adsorbed atomic F on (2×1) Ge(100) in which every dimer has one SH at one end and one H at the other, the SH ends all on the same side of the row, coverage 0.78 per nm² by r2SCAN+rVV10 (remark: a bond of the surface opens) -> adsorption-induced deformation energy of the surface 1.48 eV, interaction energy of the strained adsorbate and surface in the distortion/interaction analysis -4.92 eV, dispersion component of the adsorption energy from the nonlocal correlation functional -0.09 eV, change in vibrational zero-point energy (ZPE) due to adsorption 0.05 eV, ω_max of the adsorbate (harmonic) 577 cm⁻¹
clean Si0.25Ge0.75(001)-(2×1), coherently strained to the Si lattice constant (−3.0%), reaction GeH4(g) → GeH3* + H* (dissociative adsorption) at the two atoms of one dimer (bare Si and bare Si), 2.36 nm² cell by rev-vdW-DF2//r2SCAN+rVV10 (remark: not checked against measurements; one random arrangement of the alloy) -> adsorption energy before reaction (negative if bound) -0.33 eV, energy of the product at the best site found, relative to the separated reactants -2.02 eV
Si-doped polar orthorhombic HfO2 (Pca2₁) with Si on 6.25% of cation sites, (001) film at +1% biaxial strain, one quasi-random Hf30Si2O64 cell, uniform polarization reversal with the polar and spacer layers swapping roles by HSE06 on r2SCAN+rVV10 geometries (remark: not checked against measurements; the polar phase is strongly distorted; the path passes a structure below both polar states; may be too low, as this method's own top may lie elsewhere) -> ferroelectric switching barrier 4.6 meV per formula unit
pristine surface of amorphous InGaZnO4, surface Zn atom (bonded to 3 O, and to O of the adsorbate; 1.6 Å below the adsorbate-free surface's top heavy atom) beside intact adsorbed hexafluoroacetylacetone (enol), coverage 0.86 per nm² by HSE06 ΔSCF on r2SCAN+rVV10 geometries (remark: its lab check passed, but had no case like this; one small patch, and a learned potential made the glass; its calibration, in a metal, may not carry over; at best metastable, as a reacted form is lower; a bond of the surface opens) -> Zn 2p3/2 XPS binding energy referred to the vacuum level of the surface before adsorption and calibrated to a single measured peak 1027.44 eV
YCo2Si2 (#139), r2SCAN structure by r2SCAN with spin–orbit coupling -> areal ballistic conductance for transport normal to the (001) plane 0.593 ×10¹⁵ S/m², areal ballistic conductance for transport normal to the (100) plane 0.437 ×10¹⁵ S/m², areal ballistic conductance for transport normal to the (110) plane 0.426 ×10¹⁵ S/m², areal ballistic conductance for transport normal to the (101) plane 0.470 ×10¹⁵ S/m², areal ballistic conductance for transport normal to the (111) plane 0.451 ×10¹⁵ S/m²
gas-phase reaction AlH3 + HF → AlH2F + H2 by CCSD(T)//PBE0-D3(BJ) (remark: not checked against measurements; the reactants first form a complex; the barrier from the reactants' complex may be much higher) -> Δ‡H (one step, 298 K, from separated reactants) -30.3 kJ/mol
gaseous PMe2⁺, singlet, cation of: dimethylphosphorus by ωB97X-D3(BJ) -> centre-to-ligand P–C distance 1.771 Å, ∠C–P–C 103 degrees
amorphous 1:2:1 indium-gallium-zinc oxide, 18 In atoms, defect-free, quenched sample 2 by HSE06 on r2SCAN geometries (remark: such values missed their lab check, which had only other elements; a learned potential made the glass) -> ¹¹⁵In C_Q magnitude averaged over all sites 229 MHz, mean absolute ¹¹⁵In quadrupolar coupling constant C_Q over the 10 sites coordinated by 5 O atoms 239 MHz, mean absolute ¹¹⁵In quadrupolar coupling constant C_Q over the 6 sites coordinated by 6 O atoms 196 MHz
wurtzite CoO(0001) with 5.7 bridging OH per nm² (a model of cobalt's native oxide), reaction MoCl5 → MoCl4* + Cl*, 1.40 nm² cell, gas at 10 Pa by transition-state theory on optB88-vdW//r2SCAN+rVV10 (remark: r2SCAN+rVV10 missed its lab check on sticking probabilities; a higher saddle may lie on the way; a lower path may exist; includes a rearrangement of the surface; its electronic state is in doubt; other bonds change too; the product can fall back, so it assumes a further step that takes 1 s; this method nearly closes the oxide's gap) -> log10 of the site-normalised net rate (s⁻¹) at 150 °C, parallel reactions not considered -2.0, log10 of the site-normalised net rate (s⁻¹) at 250 °C, parallel reactions not considered -1.6, log10 of the site-normalised net rate (s⁻¹) at 350 °C, parallel reactions not considered -1.3, log10 of the site-normalised net rate (s⁻¹) at 450 °C, parallel reactions not considered -1.1
aqueous cleavage of the Si-N bond of Si(OH)3-N(SiH3)2 (a cluster model of silicon nitride) by NH2OH (by its O), 3 further explicit waters, etchant at 1 mol/L, associative path by LC-ωPBE-D3(BJ)/SMD//B3LYP-D4 (remark: this method missed its lab check; ωB97M-V's Si-N barriers are far below those from measured etch rates) -> effective activation Gibbs energy at 25 °C (maximum rise above the lowest preceding minimum, reactants included) 79.5 kJ/mol, lg(k/s⁻¹) per bond from Eyring theory at 25 °C and c(etchant) = 1 mol/L -1.1
a-SiO2 (4.1 OH/nm²), reaction OH* + OctPO3H2 → C8H18O3P* + H2O (OctPO3H2 = octylphosphonic acid), 2.90 nm² cell by rev-vdW-DF2//r2SCAN+rVV10 (remark: r2SCAN+rVV10 missed its lab check on barriers; one patch of a glass that a learned potential made; the slab has a lower form) -> activation barrier from the adsorbed state 1.03 eV, ETS relative to the separated reactants -0.66 eV
amorphous 1:3:2 indium-gallium-zinc oxide, O atom (neighbours Ga at 1.86 Å (which has 4 O), Ga at 1.92 Å (4 O), Ga at 1.95 Å (3 O); 2.98 Å from the defect) at an O vacancy (charge 0; the missing O was bonded to 2 Ga and 1 Zn; nearest metals Ga at 1.6 Å, Ga at 1.7 Å, Zn at 1.8 Å, Ga at 3.7 Å and Zn at 3.9 Å) by LAK ΔSCF on r2SCAN geometries (remark: not checked against measurements; a learned potential made the glass) -> O 1s chemical shift in binding energy, referenced to the average of all O sites in the defect-free film 0.29 eV